First-principles data

formula  space group  theory  remark  mixing energy relative to CuCrO4 and CoCrO4 in the Cmcm structure [meV atom⁻¹]
cobalt copper chromium oxide (CoCuCr2O8)  #12  PBEsol  doubtful: the cell and its end members may not have kept one structure  -43.04